orthorhombic RhPt5 in Cmmm was studied in PBEsol, where its formation enthalpy equals -0.01 eV per atom.